{"compound": "amorphous InGaZnO4 with a low mass density of 5.24 g cm⁻³", "system": "Zn atom (bonded to 4 O; to 3 O without the defect; 2.79 Å from the defect) at interstitial H (charge -1; as a hydroxyl; nearest metals Ga at 2.5 Å, In at 2.6 Å, Zn at 2.8 Å, In at 3.0 Å and In at 3.1 Å)", "method": "r2SCAN", "remark": "not checked against measurements; a learned potential made the glass; metals trap two of the electrons, and in HSE06 such forms are almost never as stable as charge +1; without the cell's charged background, about 0.2 eV higher per unit of positive charge; with the core hole its sign may differ", "Zn 1s XPS binding energy shift (initial-state approximation) referenced to the mean of all Zn sites in the defect-free film [eV]": 0.23, "initial-state Zn 1s core-level binding energy shift relative to the same atom in the defect-free structure [eV]": -0.10}